DFT results

[PET-OMat-S (machine-learned potential)] VTaO4 [P21/c]: compression modulus = 204 GPa
[MACE-MPA-0 (machine-learned potential)] NaSrAs [F-43m]: compression modulus = 31 GPa